First-principles data

* HfNbBN (space group R3m): HSE06 hybrid DFT E_form -1.06 eV per atom
* TiMo2Se6 (space group P3m1): HSE06+D3(BJ) E_form -0.87 eV per atom
* Li2CuRh3S6 (space group R-3): DFT (PBEsol) E_form -0.70 eV per atom
* MgCd2ZnSe4 (space group R3m): r2SCAN meta-GGA E_form -0.94 eV per atom
* SrAlPt2Ga4 (space group Amm2): OFR2 (remark: doubtful: it includes the strain energy of another functional's geometry) E_form -0.52 eV per atom
* Ba2PtCuN (space group P4/mmm): vdW-DF-cx E_form -0.52 eV per atom
* Ti4P5 (space group I4/m): PET-OMat-S (machine-learned potential) E_form -0.94 eV per atom
* Hf2TiSe4S2 (space group P-1): HSE06+D3(BJ) E_form -1.54 eV per atom